DFT results

[DFT-r2SCAN] Ca₆Pd₅Ag, thin film exposing the (010) face, approximately 15 Å thick, {110} in cubic notation, with strontium replacing the outermost calcium: electronic DOS in a window of about ±0.2 eV centered on the Fermi energy = 0.293 states/eV per atom
[DFT-r2SCAN] V₄MoIr₅ [P4/mmm], (101) face, 5.4 Å thick film: work function Φ = 4.51 eV
[DFT-HSE06] NbPd₂Al₃ [P4/mmm], (101) face, 11.3 Å thick film (remark: doubtful: it includes the strain energy of another functional's geometry): specific surface energy = 1.90 J/m2
[DFT-HSE06] PdGeS₃ [Cmc2₁], 2D form, 3L (remark: doubtful: the cell may not be fully relaxed): calculated Eg^dir = 2.155 eV
[DFT-HSE06] Ta5Fe [P4/mmm], (101) surface, 9.1 Å film (remark: doubtful: it includes the strain energy of another functional's geometry): specific surface energy = 2.86 J/m2
[TASK] TiMo₃Se₃Te₅ [P1], S_Se (next to 1 Mo and 2 Ti), substituted fraction x = 1/6: electronic DOS in a window of about ±0.4 eV centered on the Fermi energy = 0.382 states/eV per atom
[PET-OMAD-S (machine-learned potential)] TiAuZnGa [P1̄]: compression modulus = 123 GPa
[DFT-PBEsol] ordered Ga₀.₂₅Al₀.₇₅P₀.₇₅Sb₀.₂₅ [Cm]: average volume per atom = 22.4 A^3/atom
[HISS] InSnSe₃ [P1̄], Snᵢ⁰, 30-atom simulation cell (remark: doubtful: the average over energy may be far from the value at the Fermi level itself, and can even change the other way): electronic DOS in a window of about ±0.4 eV centered on the Fermi energy = 0.139 states/eV per atom
[r2SCAN+SOC] RhPdCuIn [F4̄3m]: E_f = -0.35 eV/atom
[DFT-PBEsol] β-BeO, Pt_Be, 3.12% Pt-doped: calculated largest gap near EF = 2.663 eV, calculated electronic gap between occupied and empty levels = 0.558 eV; vs observed: undoped BeO (wurtzite, P63mc): band gap 10.63 eV (77 K, direct)
[DSH] LuSi₂NbO₈ [I4̄], Ge_Si (site 2 of 2), substituted fraction x = 1/8: calculated largest gap near EF = 5.306 eV, calculated electronic gap between occupied and empty levels = 5.306 eV